Task: estimate the HSE06 on r2SCAN+rVV10 geometries result for a free-standing (110) film of 2 cation layers cut from tetragonal (P42/nmc) HfO2 (indexed on a 3.6 × 3.6 × 5.2 Å cell, bare, held to its symmetry) (remark: this method missed its lab check; keeps its phase only while its symmetry is held; the k-mesh can miss a band edge).
Answer: ionisation energy I from bulk Ev (mean of top and bottom faces) 8.40 eV

Task: estimate the RPBE//rev-vdW-DF2 result for the cleavage of adsorbed SiH3OCH(CH2N(CH3)2)(CH3) into surface-bound 1-dimethylamino-2-propoxide and SiH3 fragments on Ni/Si-terminated NiSi(111) (dmap: 1-dimethylamino-2-propoxide) (remark: the path may rise further; it probably has a faster way to split; only an estimate, as no saddle converged).
Answer: apparent activation energy relative to the gas-phase reactant 1.19 eV

Task: estimate the r2SCAN+rVV10 result for a C atom (bonded to 3 H and C; one of 3 alike) of gaseous dicobalt hexacarbonyl tert-butylacetylene (CCTBA) (isolated molecule).
Answer: d_C-H 1.09 Å and internuclear distance of the carbon-carbon bond 1.54 Å

Q: What does transition-state theory on rev-vdW-DF2//r2SCAN+rVV10 give for the reaction BuNH2 → C4H10N* + H* (by N-H scission; BuNH2 = butylamine) on bare W(110) (1.13 nm² cell, gas at 10 Pa) (remark: this method missed its lab check on sticking probabilities; with estimated vibrations)?
A: The log10 of the net rate per site in s⁻¹ at 150 °C, ignoring competing reactions is 3.3, the log10 of the net rate per site in s⁻¹ at 250 °C, ignoring competing reactions is 4.3, the log10 of the net rate per site in s⁻¹ at 350 °C, ignoring competing reactions is 4.3 and the log10 of the net rate per site in s⁻¹ at 450 °C, ignoring competing reactions is 3.8.

Task: estimate the DFT-r2SCAN result for Cl interstitial in an amorphous In-Zn mixed oxide (In:Zn = 1:3 by moles of metal) (at a site where it rests at charge -1 as a chloride ion, with Cl bonded to Zn at 2.23 Å, Zn at 2.63 Å, Fermi level at the conduction band minimum, against ½Cl2) (remark: a learned potential made the glass; not checked against measurements; one site in one model).
Answer: energy required to form the defect in charge state -1 -0.31 eV

Task: estimate the DFT-r2SCAN result for the F_i–V_Si center in Si-I (in its lowest form at each charge).
Answer: (1+/0) level relative to the valence band maximum 0.21 eV, pressure coefficient of ε(+1/0) − EV -36 meV/GPa and pressure coefficient of EC − ε(+1/0) 18 meV/GPa

Q: What does DFT-PBEsol give for tetragonal (P42/nmc) ZrO2 with Gd on 6.25% of the cation sites and compensating vacancies on 1.56% of the O sites (clamped to the polar phase's (001) plane at +1% biaxial strain, in its own lowest orientation, one quasi-random Zr30Gd2O63 cell) (remark: the same calculation in r2SCAN+rVV10 missed its lab check; the tetragonal cell is distorted, and is tetragonal only on average; functionals disagree widely)?
A: The average low-frequency dielectric constant at constant strain is 19.7, the strain-clamped static relative permittivity normal to the film, fourfold axis perpendicular to the film normal is 22.0, the lowest principal static κ at fixed strain is 16.0, the middle principal static relative permittivity at fixed strain is 20.7 and the largest eigenvalue of the static dielectric tensor at fixed strain is 22.3.

Q: What does ωB97M-V//r2SCAN+rVV10 give for the reaction Si3H8(g) + H* → Si2H5* + SiH4(g) (exchange with a surface group; the molecule's Si atom gives one of its own H atoms to the leaving group, and takes the surface's) at a surface Ge atom next to Si on Si(001)-(2×1)-H surface (2.36 nm² cell) (remark: not checked against measurements)?
A: The ΔE_ads before reaction (negative if bound) is -0.61 eV, the reaction energy with both reactants and products at infinite separation is -0.62 eV, the energy of reaction from isolated reactants to adsorbed products, before any product desorbs is -0.90 eV and the energy of desorption of the gaseous product is 0.28 eV.

Task: estimate the RPBE//rev-vdW-DF2 result for bond scission in adsorbed SiH2OC(CH3)(CHC(CH3)(O)) yielding the adsorbates SiHOC(CH3)(CHC(CH3)(O)) and H on the Si-terminated (011) facet of IrSi (cell edges b < a < c) (remark: not checked against measurements).
Answer: reaction energy for separately adsorbed reactants and products -0.21 eV

Q: What does rev-vdW-DF2 give for CH3C(C)CH adsorbed on Ir(111)?
A: The q_ads (Bader) is -0.45 e, the ΔΦ_ads at an area of 1.03 nm² per adsorbate is -0.79 eV and the top harmonic vibrational frequency of the adsorbed species is 3032 cm^-1.

Q: What does harmonic transition-state theory on rev-vdW-DF2 give for C2(ads) → 2 C(ads) on Ru(10-15) (remark: this method missed its lab check on barriers)?
A: The log10 of the rate constant of the forward reaction in s⁻¹ at 200 °C is -5.7, the log10 of the rate constant of the forward reaction in s⁻¹ at 300 °C is -2.5, the log10 of the rate constant of the forward reaction in s⁻¹ at 400 °C is -0.2 and the log10 of the backward rate constant in site⁻¹ s⁻¹ at 300 °C and unit coverages is -1.4.

Task: estimate the detailed balance with unit sticking on r2SCAN+rVV10//rev-vdW-DF2 result for CH3CHCH2 adsorbed on Si-terminated TaSi2(10-12) (remark: the same calculation in rev-vdW-DF2 missed its lab check on binding energies).
Answer: common logarithm of the desorption rate coefficient k_des in s⁻¹ at 200 °C 5.4, common logarithm of the desorption rate coefficient k_des in s⁻¹ at 300 °C 7.6 and common logarithm of the desorption rate coefficient k_des in s⁻¹ at 400 °C 9.1